DFT results

compound	case	method	Si-O distance at the transition state (a bond that the reaction forms) [Å]	Br-H distance at the transition state (a bond that the reaction forms) [Å]	scissile O–H bond length in the transition structure [Å]	scissile Si–Br bond length in the transition structure [Å]
α-cristobalite SiO2(101) surface with 4.9 single silanols/nm²	etch step (*O)3SiBr + H2O(g) → (*O)3Si(OH) + HBr(g) (H2O replacing Br), cell area 1.63 nm²	r2SCAN+rVV10	1.97	2.51	0.97	2.35